Simulation summary

r2SCAN on r2SCAN+rVV10 geometries run on bare m-ZrO2(-111) surface, adsorbed product of the step HfCl3* → HfCl2* + Cl* (earlier: HfCl4 dissociates at its bond to Cl), at a coverage of 0.75/nm² (remark: the product may have lower forms) finished: ΔVL on adsorption with respect to the adsorbate-free substrate = 0.84 eV
r2SCAN+rVV10 run on amorphous TiO2 film surface with an areal OH density of 4.1/nm², reaction MoF6 → MoF5* + F*, slab cell with a surface area of 1.46 nm² (remark: one patch of a glass that a learned potential made) finished: Mo–O separation at the saddle point for the bond that forms = 1.88 angstrom, F–Ti separation at the saddle point for the bond that forms = 1.86 angstrom, dTS(Mo–F) of the bond cleaved in the reaction = 2.64 angstrom, lower bound for the imaginary normal-mode frequency of the first-order saddle point = 90 cm-1
PBE0-D3(BJ) on r2SCAN+rVV10 geometries run on amorphous organosilicate dielectric (SiCOH) containing one -CH3 group per silicon atom (simulated as Si22C22O33H66), reaction Si-O + HF → Si-F + H-O of one molecule with one Si-O bond, for one 1.64 Å Si–O bond selected for low transition-state energy, attacked Si coordinated by 2 O and 2 C, leaving O by 2 Si, Si–O–Si angle 137° (remark: the same calculation in r2SCAN+rVV10 missed its lab check on reaction energies; the glass is a bond-switching model) finished: net reaction energy E_rxn (reference: molecule in vacuum and empty glass matrix, negative values favorable) = -0.18 eV
RPBE on r2SCAN geometries run on Cu (space group Fm-3m, no. 225), Ga_Cu at the (111) CTB (remark: not checked against measurements) finished: segregation energy at the site closest to the fault plane (negative = bound) = -0.035 eV